When the reaction Ru(cymene)(chd·H)* + H2 → RuH(cymene)* + chd·H2 on amorphous HfO2 with 6.7 OH/nm² after O-H* + Ru(cymene)(chd) → O-Ru(cymene)(chd·H)* (1.19 nm² cell) is calculated with r2SCAN+rVV10 (remark: not checked against measurements; a lower path may exist; an unconfirmed saddle; one patch of a glass that a learned potential made), the ΔE‡ (from the adsorbed state) is 1.24 eV and the ΔE‡ relative to the separated reactants is 1.11 eV.